{"formula": "C8H24Cl2CuN4O8", "sg": "P-1", "xc": "r2SCAN+rVV10", "K/μ": 2.26, "longitudinal elastic wave velocity (vl) [km s⁻¹]": 3.66, "transverse acoustic velocity [km s⁻¹]": 1.93, "average sound speed v_avg [km s⁻¹]": 2.16, "ΘD [K]": 316, "theoretical minimum κL [W/mK]": 1.0}
{"formula": "TlMnZrF7", "sg": "Cmcm, orthorhombic", "xc": "r2SCAN+U", "antiferromagnetic-to-paramagnetic transition temperature [K]": 0.71, "magnetic transition temperature (MFA) [K]": 1.6, "Curie–Weiss temperature [K]": -2.1}
{"formula": "MgCoZn2", "sg": "I4/mmm, tetragonal", "xc": "r2SCAN", "net magnetization [μB/atom]": 0.28}
{"formula": "MgFeTeO6", "sg": "P312, trigonal", "xc": "r2SCAN+U", "shear modulus [GPa]": 60.2, "Young's modulus (Y) [GPa]": 155, "Poisson ratio": 0.29, "ρ [g/cm^3]": 5.08, "bulk modulus [GPa]": 115, "universal anisotropy factor AU": 0.41}
{"formula": "BaCaCr2O8", "sg": "P-3m1", "xc": "r2SCAN", "basal-plane hole effective mass [m_0]": 1.8}
{"formula": "Y3Rh7Pt2", "sg": "R-3m", "xc": "r2SCAN", "unscreened Drude plasma energy [eV]": 3.52, "unscreened plasma energy (minimum over polarisation directions) [eV]": 3.37, "position of the lowest plasmon resonance [eV]": 9.67, "−ε1/ε2 at 633 nm": 0.37, "percentage of solar radiation absorbed by an opaque slab [%]": 33, "daylight transmission at 10 nm thickness [%]": 18}
{"formula": "Rb2NaTi3F12", "sg": "P21/m, monoclinic", "xc": "r2SCAN+U", "avg. Bader charge (Rb) [e]": 0.93, "avg. Bader charge (Na) [e]": 0.92, "avg. Bader charge (Ti) [e]": 2.20, "avg. Bader charge (F) [e]": -0.78}
{"formula": "Th2RuIr3Si4", "sg": "P-4m2, tetragonal", "xc": "r2SCAN", "450 nm reflectance [%]": 47, "550 nm reflectance [%]": 45, "633 nm reflectance [%]": 46, "650 nm reflectance [%]": 47}